Simulation summary

LDA run on MgZnCl4 [C2/m, #12], free-standing 2D crystal, 2-layer stack finished: conduction-band effective mass = 0.42 m₀